Computed values

Formula  Space group  Theory  V/N [Å3/atom]
In2 N1 Sb1  R3m  PET-OMat-S (machine-learned potential)  25